First-principles data

AlAs2Ga2P (P3m1), +1% biaxial strain in the (0001) plane | GGA-PBE (remark: without LO-TO splitting) | highest-frequency Γ mode without LO–TO splitting: 412 cm⁻¹